## La3AlC (space group Pm-3m)
r2SCAN results
volume: 28.4 Å³/atom